First-principles data

- ordered Mg₀.₅Zn₀.₅O (Pmc2₁, orthorhombic), Ir_Mg, ordered phase of the alloy: r2SCAN with HSE06 band edges (remark: such peaks were too low in GaN) free-to-bound emission peak (radiative electron capture, initial q = +2) 1.17 eV
- gas-phase insertion MoHCp(CO)3 + SiH2 → Mo(SiH3)Cp(CO)3: ωB97X-D3(BJ) 298 K reaction entropy at 1 bar -166.5 J/(mol K), ΔZPE of reaction 19.6 kJ mol⁻¹
- second transition state in the aqueous cleavage of the Si-O bond of Si(OH)2-O in the ring Si(OH)2O(SiH2O)3 (a cluster model of SiO2) by HF, 3 further explicit waters, etchant at 1 mol/L, associative path; at this point: H transfer: B3LYP-D4/C-PCM Si-O bond distance (bond to the leaving group) 1.681 angstrom, modulus of the imaginary frequency ωi 433 cm⁻¹
- a-In–Ga–Zn–O with cation ratio In:Ga:Zn = 4:1:1, Zn atom (bonded to 4 O; 3.86 Å from the defect) at an O vacancy holding one H (charge -1; as H on metal; the missing O was bonded to 3 In and 1 Zn; nearest metals In at 1.9 Å, Zn at 2.2 Å, In at 2.3 Å, In at 2.5 Å and Ga at 3.2 Å): r2SCAN (remark: such values missed their lab check; a learned potential made the glass; it may ionize in a larger cell; metals trap two of the electrons, and in HSE06 such forms are almost never as stable as charge +1) ⁶⁷Zn NQCC (C_Q) -27.2 MHz, quadrupolar asymmetry parameter ηQ 0.66
- gas-phase reaction SiH₃N(CH₃)₂ + CH₃CH₂OH → SiH₃OCH₂CH₃ + HN(CH₃)₂: transition-state theory with Eckart tunneling on CCSD(T)//ωB97X-D3(BJ) (remark: the same calculation in ωB97M-V missed its lab check on rates) common logarithm of the high-pressure limiting rate coefficient in cm³ molecule⁻¹ s⁻¹ at 100 °C -23.1, common logarithm of the high-pressure limiting rate coefficient in cm³ molecule⁻¹ s⁻¹ at 200 °C -21.5, common logarithm of the high-pressure limiting rate coefficient in cm³ molecule⁻¹ s⁻¹ at 300 °C -20.5, common logarithm of the high-pressure limiting rate coefficient in cm³ molecule⁻¹ s⁻¹ at 400 °C -19.7
- Mn-substituted ZnO in the layered hexagonal phase, kept flat, with Mn at 25% cation-site occupancy, zero stress, one Zn₃₆Mn₁₂O₄₈ special quasirandom structure (SQS): LDA (remark: not checked against measurements; an electronic state is unsure; a structure has almost no gap, so the k-mesh may be too coarse; sensitive to the k-mesh or electronic state) relative energy with respect to the wurtzite phase 99.3 meV per formula unit
- a-In–Ga–Zn–O with cation ratio In:Ga:Zn = 3:1:1, Zn atom (bonded to 4 O; 3.93 Å from the defect) at an O vacancy (charge 0; the missing O was bonded to 2 In and 2 Zn; nearest metals Zn at 1.6 Å, Zn at 1.8 Å, In at 1.8 Å, In at 2.5 Å and Zn at 3.7 Å): r2SCAN (remark: not checked against measurements; a learned potential made the glass; with the core hole its sign may differ) Zn 1s binding energy shift without final-state effects, relative to the Zn average in the defect-free film 0.05 eV, initial-state Zn 1s core-level shift (CLS) from the same atom's binding energy in the pristine structure 0.12 eV
- (101) face of alpha-cristobalite SiO₂ carrying 4.9 hydroxyls per square nanometre as single silanols, N atom (in a molecule with no bond to the surface; bonded to 3 C; accepting an H bond from O; one of 2 alike) of intact adsorbed tetramethylethylenediamine, θ = 0.61 nm⁻²: r2SCAN ΔSCF on r2SCAN+rVV10 geometries (remark: its lab check passed, but had no case like this) N 1s binding energy (referenced to the vacuum level of the adsorbate-free surface, calibrated to one measured line) 405.81 eV
- γ-InSe:Si (R3m) with 6.25% of In replaced by Si (1.1 × 10^21 cm^-3), bulk layered host, neutral dopants in periodic supercell geometry at the site neighboring 3 Se and 1 In (top half of the layer in z), lattice held at undoped r2SCAN+rVV10 values, site sym. 3m, w/o SOC: r2SCAN on r2SCAN+rVV10 geometries (remark: the same calculation in HSE06 missed its lab check; another form is close in energy, and other methods may prefer it) Burstein–Moss shift of the undoped host at the same electron concentration in the rigid-band approximation 0.989 eV, optical mass for the same number of electrons added to the frozen bands of the undoped host 0.403 m0, unscreened free-carrier plasma energy from rigid filling of the undoped host's conduction bands to the same electron concentration 1.90 eV
- 2H-tungsten(IV) selenide, (Re_W–Hᵢ) defect complex, 2H polytype, at the measured lattice, charge 0, C2v symmetry, local vibrational mode: the highest of 3, an asymmetric W-H-W stretch: RPBE ν_harm 1379 cm⁻¹
- ordered ZnSe₀.₂₅S₀.₇₅ (P4̄3m, cubic), Hᵢ, ordered phase of the alloy: DD-RSH-CAM (remark: a lower state may be missing; this method missed its lab check) (-/+) charge transition level above the VBM 2.28 eV, (-/+) charge transition level below the CBM 1.43 eV
- an extra Sn atom in amorphous W36Si14N50, relaxed from the largest voids, mean over sites: PBEsol on r2SCAN geometries (remark: the same calculation in r2SCAN missed its lab check; a learned potential made the glass; other atoms move most in some hops; some hops don't start from their lowest state; single hops understate the barrier to diffusion) lowest hopping barrier (single jump) 2.17 eV
- β-ZrF4(100) with one added ZrF4 unit, reaction Zr(CF3COO)* + F* + CF3COOH(g) → Zr(CF3COO)2* + HF(g) at the added Zr atom (originally bonded to 6 F), 1.54 nm² cell: r2SCAN+rVV10 (remark: not checked against measurements) reaction energy of ligand uptake -0.57 eV
- tantalum(III) nitride (P6̄2m, hexagonal), Be_Ta, lowest-energy inequivalent site: PBEsol on r2SCAN geometries (remark: not checked against measurements; may not be converged with the cell's size) heat of solution of beryllium (references: bulk Be and bulk Ta) 2.17 eV
- amorphous indium-gallium oxide (3:1 In:Ga), O atom (bonded to 3 In and 1 Ga at 1.86 to 2.27 Å), pristine, quenched model 6: r2SCAN with semicore states (remark: such values missed their lab check; a learned potential made the glass) ¹⁷O quadrupole coupling C_Q (eQV_zz/h) -1.64 MHz
- N_O + H near the interface of amorphous SiO₂ on amorphous InGaZnO₄, 3.0 Å deep in a-InGaZnO₄, measured from interface 1: r2SCAN (remark: one site in one model; includes a wider rearrangement of the stack; the passivant doesn't stay bonded at the defect; not checked against measurements) detachment energy of hydrogen as a free atom, with the charge state staying at +2 4.08 eV
- germanium (P6₃/mmc, hexagonal), hexagonal-diamond structure, in tension along [10-10], other stresses relaxed: r2SCAN (remark: not checked against measurements) engineering tensile strain at peak stress 22.5 %
- Mo₃Al (Pm3̄n, cubic), vacancy-assisted Ag migration, occupying the Mo lattice site, associated with a missing Mo atom: PBEsol on r2SCAN geometries (remark: not checked against measurements; an upper bound; activation energies built on it missed their lab check) migration energy along [010] 3.69 eV, upper bound on the 3D migration barrier 4.19 eV, highest saddle-point energy for solute jumps, relative to the most stable solute–vacancy pair 2.48 eV
- hafnium(IV) carbide (Fm3̄m, cubic), vacancy-assisted Co migration, Hf-substitutional, in a pair with V_Hf, rich limits at Δμi = 0 or zero vacancy formation energy, whichever is reached first, without other compounds: optB86b-vdW on r2SCAN geometries (remark: the same calculation in r2SCAN missed its lab check; a lower path may be missing; diffusion in real samples may be far faster) diffusion activation energy at the equilibrium vacancy concentration under Hf-rich conditions 10.89 eV, diffusion activation energy at the equilibrium vacancy concentration under C-rich conditions 9.47 eV
- reaction Mo(CO)₆(g) + 8 SiHCl₃(g) → MoSi₂(s) + 6 SiCl₄(g) + 6 CO(g) + 4 H₂(g), per Mo(CO)₆ consumed: ωB97M-V with measured sublimation enthalpies and rev-vdW-DF2's formation energy of the solid (remark: this method missed its lab check) ΔHr at 298 K 0.73 eV
- amorphous gallium-zinc oxide (1:5 Ga:Zn), O atom (neighbours Ga at 1.89 Å (which has 4 O), Zn at 1.92 Å (3 O), Zn at 2.06 Å (4 O), Zn at 2.29 Å (4 O); 2.72 Å from the defect) at an O vacancy (charge +2; the missing O was bonded to 1 Ga and 3 Zn; nearest metals Zn at 2.0 Å, Zn at 2.4 Å, Zn at 2.6 Å, Ga at 2.6 Å and Zn at 3.0 Å): HSE06 ΔSCF on r2SCAN geometries (remark: not checked against measurements; a learned potential made the glass; without the cell's charged background, about 0.2 eV higher per unit of positive charge) ΔBE(O 1s) relative to the O mean in the defect-free film 0.52 eV
- amorphous indium-zinc oxide (2:1 In:Zn), In atom (with a share of the trapped electrons; neighbours O at 2.08, 2.09 and 2.28 Å; nearest metal Zn at 2.60 Å; 2.93 Å from the defect) at interstitial H (charge -1; as a hydroxyl; nearest metals Zn at 2.4 Å, In at 2.8 Å, In at 2.9 Å, In at 3.0 Å and In at 3.1 Å): r2SCAN (remark: a learned potential made the glass; metals trap two of the electrons, and in HSE06 such forms are almost never as stable as charge +1) change in s-orbital occupation in the atomic sphere relative to the same atom in the defect-free structure 0.18
- 4H-carborundum, Ca_Si, 4H polytype, charge -1, spin 1/2, on the quasi-cubic site of Si, about Cs symmetry, nucleus: Ca with 5 C at 2.23 to 2.95 Å, part of the defect, 2.23 Å from the atom with the most spin: PBEsol on HSE06 geometries (remark: the isotropic part lacks core polarization) ⁴³Ca Fermi contact coupling 0.72 MHz, anisotropic ⁴³Ca hyperfine constant b (A∥ = a + 2b) -8.05 MHz
- reaction Cu(P(CH3)3)Cp(g) + 1/2 Al(C2H5)3(g) → Cu(s) + 1/2 Al(C2H5)2Cp(g) + 1/2 CpH(g) + P(CH3)3(g) + 1/2 C2H4(g): r2SCAN+rVV10//rev-vdW-DF2 (remark: this method missed its lab check, putting depositions too far uphill) electronic energy of reaction 0.00 eV, thermodynamic driving force as ΔG of reaction at 200 °C, each gas at 1 bar -0.66 eV, thermodynamic driving force as ΔG of reaction at 300 °C, each gas at 1 bar -0.78 eV, thermodynamic driving force as ΔG of reaction at 400 °C, each gas at 1 bar -0.90 eV
- transition state of the gas-phase reaction MoCp2 + SiH3NHSiH3 → MoH(N(SiH3)2)Cp2, singlet path; second reactant: a molecular model of an imide bridge; surface modeled: silicon nitride: ωB97X-D3(BJ) distance between the H and N atoms of the bond being broken 1.27 angstrom, bond order (Mayer) of the H–N bond undergoing cleavage 0.38, length of the forming Mo–H bond 1.74 angstrom, Mayer bond index for the forming Mo-H bond 0.47, length of the forming Mo–N bond 2.29 angstrom, Mayer bond index for the forming Mo-N bond 0.37
- Zn-Ti co-doped h-BN-like GaN (16.7% Zn, 16.7% Ti of cation sites), constrained to be planar, Ga₃₂Zn₈Ti₈N₄₈ SQS supercell, one configuration, coherent with wurtzite (0001) at +2% biaxial strain: r2SCAN+rVV10 effective number of nearest neighbors of N 3.4, mean bond distance of N to its bonded neighbours 1.916 angstrom
- Sc-substituted GaSb (F-43m, 3.12% Sc occupancy on the Ga site, 5.5×10²⁰ cm⁻³), neutral dopants in a periodic supercell, lattice constants fixed at the undoped r2SCAN+rVV10 values, without SOC: r2SCAN (remark: not checked against measurements) conduction-band velocity normalised to the undoped value, after correction for supercell folding, at the energy to which one electron per dopant would fill the band 0.87, spectral weight retained by the unfolded CB at the energy that one electron per dopant would fill it to 78 %, Sc contribution to the conduction band at the energy reached by filling it with one electron per dopant 7.9 %, projected weight of the undoped conduction band on the atom to be replaced, at the level one electron per dopant would reach 1.5 %
- carbon (Fd3̄m, cubic), Cᵢ, M_tot = 1 μ_B at q = -1, M_tot = 0 μ_B at q = -2, metastable state at q = -1: HISS (remark: this method missed its lab check) (2-/-) charge transition level above the VBM 5.50 eV, (2-/-) charge transition level below the CBM 0.52 eV
- amorphous indium-gallium oxide (1:1 In:Ga), O atom (of a hydroxyl; neighbours Ga at 1.90 Å (which has 5 O), In at 2.08 Å (5 O); H at 0.966 Å; 0.97 Å from the defect) at interstitial H (charge +1; as a hydroxyl; nearest metals In at 2.5 Å, Ga at 2.5 Å, Ga at 2.7 Å, Ga at 3.1 Å and Ga at 3.1 Å): r2SCAN with half a core hole (remark: such values missed their lab check; a learned potential made the glass; includes a lasting rearrangement of the glass) ΔE_onset (O K-edge XAS, relative to the same atom without the defect) 2.32 eV, shift of the intensity-weighted mean energy of the O K-edge absorption vs. the same atom with the defect absent 1.30 eV
- gas-phase dissociative electron attachment e⁻ + V(NtBu)Br3 → VBr3⁻ + NtBu: ωB97M-V//ωB97X-D3(BJ) (remark: not checked against measurements; far from the other functionals; the double hybrid and the other functionals disagree) reaction threshold energy from thermochemistry at 0 K 0.17 eV
- the aqueous equilibrium [Ca(H2O)9]²⁺ + C2H4O7P2⁴⁻ ⇌ [Ca(C2H4O7P2)(H2O)5]²⁻ + 4 H2O, ligand, in any protonation state: 1-hydroxyethane-1,1-diphosphonate: ωB97M-V/C-PCM//B3LYP-D4 with no outer waters (remark: the same calculation in ωB97M-V/SMD missed its lab check) log10 of the stability constant at 25 °C 35.9
- wurtzite AlN(0001) film sandwiched between two Ni(001) electrodes under short-circuit boundary conditions, ferroelectric: 8 cation layers, single domain, electrodes: FCC Ni strained to the ferroelectric, interfaces: abrupt: PBEsol with a finer k-mesh on r2SCAN+rVV10 geometries (remark: the same calculation in r2SCAN+rVV10 missed its lab check; the electrode is strained by up to 5.8%; includes any change in the interface's bonding) electron barrier with polarization pointing away from the electrode minus that with it pointing toward the electrode -0.11 eV